a collision-limit estimate on PBE0-D3(BJ) run on gas-phase reaction Hf(CH2SiMe3)Cl3 → HfCl3 + CH2SiMe3 (remark: not checked against measurements) finished: upper limit of log10 k∞ (k∞ in s⁻¹) at 200 °C = -16.8, upper limit of log10 k∞ (k∞ in s⁻¹) at 300 °C = -10.4, upper limit of log10 k∞ (k∞ in s⁻¹) at 400 °C = -5.9
a collision-limit estimate on CCSD(T)//PBE0-D3(BJ) run on gas-phase reaction [GaMe2F]2 → 2 GaMe2F (remark: not checked against measurements) finished: upper limit of log10 k∞ (k∞ in s⁻¹) at 200 °C = 1.5, upper limit of log10 k∞ (k∞ in s⁻¹) at 300 °C = 4.7, upper limit of log10 k∞ (k∞ in s⁻¹) at 400 °C = 6.8